Calculated properties

DFT-r2SCAN gives intermetallic Co₂PtNi₄(100) (space group Imm2, no. 44) (5.1 Å slab) a near-Fermi-level density of states (DOS, window half-width ≈ 0.2 eV) of 0.905 states/eV per atom, a spin polarization ratio near the Fermi energy of -66.54 % and a largest on-site spin moment of 2.248 Bohr magnetons.

DFT-PBEsol gives intermetallic TiTaMo₃ (space group Fmm2, no. 42) a near-Fermi-level density of states (DOS, window half-width ≈ 0.2 eV) of 0.904 states/eV per atom, a G_VRH of 81.44 GPa, a VRH-averaged elastic modulus E of 217.9 GPa, a Poisson's ratio (Voigt–Reuss–Hill average) of 0.338, a longitudinal acoustic velocity (polycrystalline average) of 5.535 km/s and a S-wave velocity of the polycrystalline material of 2.738 km/s.

DFT-PBEsol gives the (101̄0) surface of scandium nickel antimonide ScNi₂Sb (space group P6₃/mmc, no. 194) (3.6 Å slab) (remark: doubtful: the average over energy may be far from the value at the Fermi level itself, and can even change the other way) a near-Fermi-level density of states (DOS, window half-width ≈ 0.2 eV) of 0.658 states/eV per atom.

DFT-PBEsol predicts that intermetallic Pt₄AuSn(001) (space group P2₁/m, no. 11) (20.8 Å slab) has a near-Fermi-level density of states (DOS, window half-width ≈ 0.2 eV) of 0.718 states/eV per atom.

DFT-r2SCAN predicts that the (001) surface of hafnium chromium nitride Hf₂CrN₃ (space group Immm, no. 71) (18.4 Å slab) has a near-Fermi-level density of states (DOS, window half-width ≈ 0.2 eV) of 0.234 states/eV per atom, a spin polarization ratio near the Fermi energy of 2.45 % and a largest on-site spin moment of 2.688 Bohr magnetons.

r2SCAN+rVV10 gives MnP-type nickel monosilicide a near-Fermi-level density of states (DOS, window half-width ≈ 0.2 eV) of 0.265 states/eV per atom.

optPBE-vdW predicts that the (110) surface of TaNb2W3 (space group P4/mmm) (4.5 Å film) has a near-Fermi-level density of states (DOS, window half-width ≈ 0.2 eV) of 1.291 states/eV per atom.

DFT (LDA) predicts that an atomically thin sheet of hafnium vanadium tin sulfide HfV₂SnS₈ (space group Pm, no. 6) (1 layer thick) has a near-Fermi-level density of states (DOS, window half-width ≈ 0.2 eV) of 0.489 states/eV per atom, a spin polarization ratio near the Fermi energy of 51.31 % and a largest on-site spin moment of 0.874 Bohr magnetons.

DFT-PBEsol gives Heusler NbNi₂Sn(110) (13.0 Å slab) a near-Fermi-level density of states (DOS, window half-width ≈ 0.2 eV) of 0.586 states/eV per atom.

DFT-PBEsol predicts that intermetallic CaIr₂In₇(100) (space group I4/mmm, no. 139) (9.1 Å slab) has a near-Fermi-level density of states (DOS, window half-width ≈ 0.2 eV) of 0.555 states/eV per atom.

DFT-HSE06 predicts that Ag4Cu (space group P4/nmm) has a near-Fermi-level density of states (DOS, window half-width ≈ 0.2 eV) of 0.240 states/eV per atom.

r2SCAN+D3(BJ)-ATM predicts that Y5InSe4 (space group I4/m) has a near-Fermi-level density of states (DOS, window half-width ≈ 0.2 eV) of 0.344 states/eV per atom.

DFT-PBEsol predicts that the yttrium zirconium phosphide YZrP₂ (space group R3̄m, no. 166) has a near-Fermi-level density of states (DOS, window half-width ≈ 0.2 eV) of 0.381 states/eV per atom and a mean Fermi velocity ⟨vF⟩ of 6.361 10⁵ m/s.

DFT-r2SCAN gives intermetallic Ta₅Co(010) (space group Cmmm, no. 65) (6.6 Å slab) a near-Fermi-level density of states (DOS, window half-width ≈ 0.2 eV) of 1.022 states/eV per atom.

DFT-HSE06 gives a (010) slab of intermetallic FePd₅ (~11 Å thick, outermost Pd replaced by Cu) a near-Fermi-level density of states (DOS, window half-width ≈ 0.2 eV) of 0.258 states/eV per atom, a spin polarization ratio near the Fermi energy of -18.87 % and a largest on-site spin moment of 3.551 Bohr magnetons.

PBEsol+SOC predicts that rock-salt cadmium oxide(001) (16.5 Å slab) has a near-Fermi-level density of states (DOS, window half-width ≈ 0.2 eV) of 0.224 states/eV per atom.